[DFT-r2SCAN] interstitial O at the C54-TiSi2(311)/Si(111) interface, 1.3×10¹⁴ per cm² (remark: the contact is strongly strained; an idealized interface; this method failed its lab check): energy of an interstitial in Si away from the interface, relative to the main interface site = 0.64 eV, energy of an interstitial at the interface relative to the main interface site = 0.00 eV, interstitial impurity energy in bulk C54-TiSi2 relative to the main interface site = 1.80 eV
[DFT-r2SCAN] Bi in place of Si at the interface of C49-TiSi2(010) on Si(001), 1.69×10¹⁴ per cm² (remark: the contact is strongly strained; a lone dopant may differ; an idealized interface; this method failed its lab check): energy cost of moving the impurity from the main interface site to a substitutional Si site in the bulk of C49-TiSi2 = 3.10 eV
[DFT-HSE06] Al-for-Ga or Al-for-In substitution at the heterointerface of In0.25Ga0.75N on (0001)-oriented GaN, 2.85×10¹⁴ per cm²: energy at the Ga site in bulk GaN relative to the main interface site = 0.07 eV, energy with respect to the main interfacial site when replacing gallium in the first atomic layer of GaN = 0.05 eV, site energy when replacing gallium in the second atomic layer of In0.25Ga0.75N, with the main interface site taken as zero = 0.00 eV, energy at the Ga site in bulk In0.25Ga0.75N relative to the main interface site = -0.01 eV
[DFT-r2SCAN] Al incorporated on Ge or Si sites at the boundary between the Si0.5Ge0.5 layer and the underlying Si(001), 1.69×10¹⁴ per cm² (remark: the alloy is an ordered stand-in): site energy w.r.t. the main interface site (substitutional, bulk-like Si) = 0.34 eV, energy at the substitutional site in the sixth Si atomic layer relative to the main interface site = 0.33 eV, energy for Si-site substitution in the third atomic layer of Si with respect to the main interfacial site = 0.27 eV, energy of the substitutional solute in the first atomic layer on the Si side, relative to the primary interface site = 0.14 eV, energy with respect to the main interfacial site when replacing silicon in the first atomic layer of Si0.5Ge0.5 = 0.11 eV, site energy when replacing germanium in the second atomic layer of Si0.5Ge0.5, with the main interface site taken as zero = 0.05 eV
[DFT-r2SCAN] NiSi(010)/Si(001) contact with Sb dopant atoms on interfacial Si sites, 1.69×10¹⁴ per cm² (remark: an idealized interface; this method failed its lab check): site energy w.r.t. the main interface site (substitutional, bulk-like Si) = 0.78 eV, energy at the substitutional site in the seventh Si atomic layer relative to the main interface site = 0.67 eV, energy for Si-site substitution in the third atomic layer of Si with respect to the main interfacial site = 0.27 eV, energy difference ΔE (substitutional site in the 2nd Si atomic plane minus main interfacial site) = 0.15 eV, energy of the substitutional solute in the first atomic layer on the Si side, relative to the primary interface site = 0.00 eV, energy at the Si site in bulk NiSi relative to the main interface site = 1.12 eV
[DFT-HSE06] In0.5Al0.5As/InP(001) heterojunction with an interfacial Cu interstitial, 1.43×10¹⁴ per cm²: ΔE (main interface site → interstitial site in bulk InP) = 0.01 eV, energy of an interstitial at the interface relative to the main interface site = -0.04 eV, ΔE (main interface site → interstitial site in bulk In0.5Al0.5As) = -0.03 eV
[DFT-HSE06] GaAs on Ge(110) with S incorporated on Ge sites at the interface, 1.46×10¹⁴ per cm² (remark: another sort of site lies lower): site energy w.r.t. the main interface site (substitutional, bulk-like Ge) = 0.50 eV, energy of the substitutional solute in the first atomic layer on the Ge side, relative to the primary interface site = 0.00 eV
[DFT-HSE06] substitutional La on the Si site at the 4H-SiC(0001)/SiO2 interface, 1.74×10¹⁴ per cm² (remark: energies inside the oxide are probably several eV too high; an idealized interface; this method failed its lab check): relative energy of the dopant on a bulk-like Si site in 4H-SiC, referenced to the main interface site = 5.26 eV, interfacial substitutional (Si site) energy offset from the main interface site = 0.00 eV, energy at the Si site in bulk SiO2 relative to the main interface site = 2.45 eV
[DFT-HSE06] Er in place of Ti at the interface of C49-TiSi2(010) on Si0.5Ge0.5(001), 1.62×10¹⁴ per cm² (remark: an idealized interface; the same calculation in r2SCAN failed its lab check): substitutional impurity energy on the Ti site in the second atomic layer of C49-TiSi2, relative to the main interface site = 0.00 eV, energy cost of moving the impurity from the main interface site to a substitutional Ti site in the bulk of C49-TiSi2 = 1.10 eV
[DFT-HSE06] Mn-for-Al or Mn-for-Ga substitution at the heterointerface of Al0.25Ga0.75N on (0001)-oriented GaN, 2.85×10¹⁴ per cm²: energy at the Ga site in bulk GaN relative to the main interface site = 0.01 eV, energy of the impurity replacing Ga in the third atomic layer of GaN with respect to the main interface site = 0.01 eV, energy with respect to the main interfacial site when replacing gallium in the first atomic layer of GaN = 0.00 eV
[DFT-r2SCAN] Cd-for-Al or Cd-for-Ga substitution at the heterointerface of Al0.25Ga0.75As on (001)-oriented GaAs, 1.56×10¹⁴ per cm²: energy at the Ga site in bulk Al0.25Ga0.75As relative to the main interface site = 0.02 eV, energy at the Al site in bulk Al0.25Ga0.75As relative to the main interface site = 0.04 eV
[DFT-r2SCAN] Sn in place of Ge or Si at the interface of CoSi2(001) on Si0.5Ge0.5(001), 1.62×10¹⁴ per cm² (remark: the contact is strongly strained; an idealized interface; this method failed its lab check): energy at the Ge site in bulk Si0.5Ge0.5 relative to the main interface site = 0.05 eV, energy at the Si site in bulk Si0.5Ge0.5 relative to the main interface site = 0.04 eV, E(Si site, 7th Si0.5Ge0.5 atomic layer) − E(main interface site) = 0.04 eV, energy of the impurity replacing Ge in the third atomic layer of Si0.5Ge0.5 with respect to the main interface site = 0.05 eV, energy of the impurity replacing Si in the third atomic layer of Si0.5Ge0.5 with respect to the main interface site = 0.05 eV, site energy when replacing silicon in the second atomic layer of Si0.5Ge0.5, with the main interface site taken as zero = 0.03 eV
[DFT-HSE06] Sc3Si5(11-20)/Si(001) contact with In dopant atoms on interfacial Si sites, 1.12×10¹⁴ per cm² (remark: an idealized interface; the same calculation in r2SCAN failed its lab check): site energy w.r.t. the main interface site (substitutional, bulk-like Si) = 1.14 eV, energy for Si-site substitution in the third atomic layer of Si with respect to the main interfacial site = 0.39 eV, energy difference ΔE (substitutional site in the 2nd Si atomic plane minus main interfacial site) = 0.08 eV, energy of the substitutional solute in the first atomic layer on the Si side, relative to the primary interface site = 0.00 eV, energy of an interstitial at the interface relative to the main interface site = -0.04 eV, energy at the Si site in bulk Sc3Si5 relative to the main interface site = -0.11 eV
[DFT-HSE06] interstitial fluorine at the interface between SiO2 and Si(001), in a structural model that includes a dimer, 1.69×10¹⁴ per cm² (remark: energies inside the insulator are largely the cost of charging the slab; a lone dopant may differ; an idealized interface; this method failed its lab check): energy of an interstitial in Si away from the interface, relative to the main interface site = 1.96 eV, energy of an interstitial at the interface relative to the main interface site = 0.00 eV, interfacial substitutional (O site) energy offset from the main interface site = -0.10 eV
[DFT-HSE06] B in place of Si at the interface of C54-TiSi2(010) on Si(001), 1.35×10¹⁴ per cm² (remark: another sort of site lies lower; the contact is strongly strained; an idealized interface; the same calculation in r2SCAN failed its lab check): site energy w.r.t. the main interface site (substitutional, bulk-like Si) = 1.20 eV, energy for Si-site substitution in the third atomic layer of Si with respect to the main interfacial site = 0.39 eV, energy difference ΔE (substitutional site in the 2nd Si atomic plane minus main interfacial site) = 0.00 eV, impurity energy on the silicon sublattice deep inside the C54-TiSi2 layer, measured from the main interface site = 2.22 eV
[DFT-HSE06] NiGe(101)/Ge(111) contact with In dopant atoms on interfacial Ge sites, 1.79×10¹⁴ per cm² (remark: an idealized interface; the same calculation in r2SCAN failed its lab check): site energy w.r.t. the main interface site (substitutional, bulk-like Ge) = 1.30 eV, energy for Ge-site substitution in the third atomic layer of Ge with respect to the main interfacial site = 0.98 eV, energy with respect to the main interfacial site when replacing germanium in the first atomic layer of NiGe = 0.00 eV, energy at the Ge site in bulk NiGe relative to the main interface site = 0.65 eV
[DFT-r2SCAN] Si→Sb substitution at the CoSi2(110)/Si(110) junction interface, 1.59×10¹⁴ per cm² (remark: the contact is strongly strained; an idealized interface; this method failed its lab check): site energy w.r.t. the main interface site (substitutional, bulk-like Si) = 0.64 eV, energy on the substitutional site in the fifth atomic layer of Si relative to the main interface site = 0.56 eV, energy for Si-site substitution in the third atomic layer of Si with respect to the main interfacial site = 0.37 eV, energy difference ΔE (substitutional site in the 2nd Si atomic plane minus main interfacial site) = 0.24 eV, energy of the substitutional solute in the first atomic layer on the Si side, relative to the primary interface site = 0.00 eV, energy at the Si site in bulk CoSi2 relative to the main interface site = 0.97 eV
[DFT-r2SCAN] Sb in place of Si at the interface of MoSi2(001) on Si(110), 1.59×10¹⁴ per cm² (remark: the contact is strongly strained; an idealized interface; this method failed its lab check): site energy w.r.t. the main interface site (substitutional, bulk-like Si) = 0.97 eV, energy on the substitutional site in the fifth atomic layer of Si relative to the main interface site = 0.76 eV, energy difference ΔE (substitutional site in the 2nd Si atomic plane minus main interfacial site) = 0.14 eV, energy of the substitutional solute in the first atomic layer on the Si side, relative to the primary interface site = 0.00 eV, energy with respect to the main interfacial site when replacing silicon in the first atomic layer of MoSi2 = 0.31 eV, energy at the Si site in bulk MoSi2 relative to the main interface site = 1.79 eV
[DFT-HSE06] TiGe2(010)/Ge(001) interface with interstitial Cl, 1.24×10¹⁴ per cm² (remark: another sort of site lies lower; the contact is strongly strained; an idealized interface; the same calculation in r2SCAN failed its lab check): energy of an interstitial in Ge away from the interface, relative to the main interface site = 3.04 eV, energy with respect to the main interfacial site when replacing germanium in the first atomic layer of TiGe2 = -0.13 eV, energy of an interstitial at the interface relative to the main interface site = 0.00 eV, ΔE (main interface site → interstitial site in bulk TiGe2) = 3.79 eV
[DFT-r2SCAN] Pt impurity at the W site of the WSi2(110)/Si(111) heterointerface, 1.95×10¹⁴ per cm² (remark: another sort of site lies lower; the contact is strongly strained; a lone dopant may differ; an idealized interface; this method failed its lab check): site energy w.r.t. the main interface site (substitutional, bulk-like Si) = 0.65 eV, energy with respect to the main interfacial site when replacing silicon in the first atomic layer of WSi2 = -1.27 eV, site energy when replacing tungsten in the second atomic layer of WSi2, with the main interface site taken as zero = 0.00 eV, energy at the W site in bulk WSi2 relative to the main interface site = 1.87 eV
[DFT-HSE06] As_Si at the B-type CoSi2/Si(111) interface, 1.95×10¹⁴ per cm² (remark: the contact is strongly strained; an idealized interface; the same calculation in r2SCAN failed its lab check): site energy w.r.t. the main interface site (substitutional, bulk-like Si) = 0.83 eV, energy for Si-site substitution in the third atomic layer of Si with respect to the main interfacial site = 0.53 eV, energy difference ΔE (substitutional site in the 2nd Si atomic plane minus main interfacial site) = 0.00 eV, energy at the Si site in bulk CoSi2 relative to the main interface site = 0.81 eV
[DFT-r2SCAN] C in place of Si at the interface of ScSi(010) on Si(001), 1.69×10¹⁴ per cm² (remark: another sort of site lies lower; a lone dopant may differ; an idealized interface; this method failed its lab check): ΔE (main interface site → interstitial site in bulk ScSi) = 0.12 eV, energy at the Si site in bulk ScSi relative to the main interface site = 1.30 eV
[DFT-HSE06] O interstitial at the NiSi2(001)/Si(001) interface, 1.69×10¹⁴ per cm² (remark: a lone dopant may differ; an idealized interface; the same calculation in r2SCAN failed its lab check): energy of an interstitial in Si away from the interface, relative to the main interface site = 0.15 eV, energy of an interstitial at the interface relative to the main interface site = 0.00 eV, ΔE (main interface site → interstitial site in bulk NiSi2) = 1.58 eV
[DFT-HSE06] C substituting for Ge or Si at the Si/Si0.75Ge0.25(001) interface, 1.66×10¹⁴ per cm² (remark: the alloy is an ordered stand-in): energy at the Ge site in bulk Si0.75Ge0.25 relative to the main interface site = 0.08 eV, energy of the substitutional solute in the first atomic layer on the Si side, relative to the primary interface site = 0.04 eV, energy difference ΔE (substitutional site in the 2nd Si atomic plane minus main interfacial site) = 0.00 eV, site energy w.r.t. the main interface site (substitutional, bulk-like Si) = 0.04 eV